Computed values

Experiment gives BeO (wurtzite, P63mc) a band gap of 10.63 eV (77 K, direct). BeO (F-43m) was studied in hybrid DFT (HSE06), where its computed energy band gap equals 8.68 eV.
Within hybrid DFT (HSE06), BaAl2Ga2 (I4/mmm) is found to have a N(E) within ~0.2 eV of E<sub>F</sub> of 0.151 states/eV per atom.
Within DFT (PBEsol), W<sub>7</sub>Ag (C2/m) is found to have a ΔE<sub>f</sub> of 0.29 eV atom⁻¹.
Within optB88-vdW, Ca<sub>3</sub>Sn<sub>2</sub>PbTe<sub>6</sub> (C2/m) is found to have a ΔE<sub>f</sub> of -1.06 eV atom⁻¹.
Within PET-OMat-S+D3(BJ) (machine-learned potential), Ba<sub>2</sub>PtSe (R-3m) is found to have an atomic volume of 34.3 Å³ per atom.
LaNaOSe (P4/nmm) was studied in r2SCAN+D3(BJ)-ATM, where its computed lowest direct bandgap equals 3.402 eV.
AgZn<sub>2</sub>GaO<sub>4</sub> (I-42m) was studied in DFT (PBEsol), where its bulk modulus B equals 135 GPa.
MgSnPbTe3 (Imm2) was studied in DFT (r2SCAN), where its lowest q = 0 optical phonon frequency ν<sub>opt</sub> (minus sign if imaginary) equals -35.83 1/cm.